SiO2/Si3N4, N atom (bonded to 3 Si at 1.70 to 1.82 Å; 5.8 Å into the amorphous Si3N4 from the interface) in a stack / HSE06 (remark: one small model of the interface) / ground-state intrinsic atomic orbital charge q_IAO of N: -1.08 e